Simulation summary

TiSnPtS6 [Cm], sheet, 2 layers / r²SCAN+SOC (remark: doubtful) / VBM depth below vacuum: 6.41 eV
Pd3CaBa2O6 [#69], Bi substituting for Pd (site 2 of 2), 1 in 6 / DFT (PBEsol) (remark: doubtful: the moment doesn't fit the electron count, so bands are partly filled on this k-mesh) / total spin magnetic moment of the cell: 0.852 μB / max. atomic spin moment ms: 0.104 μB
AuCo2Zr2 [#127], neutral Co on the Zr site, 30-atom cell / DFT (PBEsol) / DOS near EF (about ±0.4 eV): 1.004 states/eV per atom / spin polarization around the Fermi energy: -7.81 % / max. atomic spin moment ms: 1.489 μB
B4CO4 [I-4], (110) surface, 4.0 Å film / DFT-LDA / calculated bandgap: 3.53 eV
SrNbNO2 [I4cm], (100) surface, 11.1 Å film / HLE17 / E_vac − E_CBM: 4.17 eV
Ni3PdCo2Fe6 [#10] / WC / DOS near EF (about ±0.4 eV): 0.946 states/eV per atom / spin polarization around the Fermi energy: -42.45 % / max. atomic spin moment ms: 2.628 μB
PdCr2V [#40] / DFT (PBEsol) (remark: doubtful) / magnetic moment per atom: 0.07 μB/atom
PdScSi [#62], Ge substituting for Si, 1 in 8 / r2SCAN meta-GGA / DOS near EF (about ±0.4 eV): 0.515 states/eV per atom